At the SevenNet-l3i5 (machine-learned potential) level, O-site N (next to 2 Ir and 1 Ru) in ruthenium iridium oxide (RuIrO$_4$) [Cmmm] (1 in every 16 substituted) shows a substitutional energy of 2.51 eV.